## orthorhombic CdPt(CN)$_4$ [Immm]
DFT (r2SCAN) results
heat of formation: 0.16 eV per atom

## orthorhombic Zn$_2$GeON$_2$ [Cmc2$_1$]
hybrid DFT (HSE06) results
calculated band gap E$_g$: 2.56 eV

## 3R-MoSe$_2$
DD-r2SCANH with spin-orbit coupling results
DD-r2SCANH minimum direct gap minus fundamental gap: 0.36 eV

## trigonal K$_3$As$_2$Br$_9$ [P$\bar{3}$m1]
r2SCAN+rVV10 results
total magnetic moment per atom: 0.00 μB/atom

## rhombohedral Sc$_7$NI$_{12}$ [R$\bar{3}$]
r2SCAN+rVV10 results
total magnetic moment per atom: 0.00 μB/atom

## tetragonal HfGeS [I4/mmm]
DFT (r2SCAN) results
shear elastic modulus: 79 GPa
tensile modulus: 197 GPa

## cubic GaHf$_4$Se$_8$ [F$\bar{4}$3m]
DFT-PBE results
total magnetic moment per atom: 0.00 μB/atom

## monoclinic Fe$_2$TeO$_6$ [Cm]
r2SCAN+rVV10 results
calculated direct band gap: 1.18 eV

## rhombohedral ordered Na$_{0.5}$Li$_{0.5}$BaF$_3$ [R$\bar{3}$]
the RPA on formation and cohesion (on PBEsol's orbitals) results
RPA formation energy: -3.61 eV per atom
RPA cohesive energy: 4.56 eV per atom

## tetragonal SrMnCl$_4$ [I4$_1$/a]
r2SCAN+U results
cell volume per atom: 26.4 Å³/atom

## cubic Mg$_3$Ru$_2$ [P4$_1$32]
DFT (r2SCAN) results
total magnetic moment per atom: 0.00 μB/atom

## trigonal Na$_3$Nb$_3$O$_6$(BO$_3$)$_2$ [P31m]
G0W0 with the Bethe-Salpeter equation (from r2SCAN) results
G0W0-BSE energy of the first direct exciton: 4.44 eV
calculated exciton binding energy included in the optical gap: 0.58 eV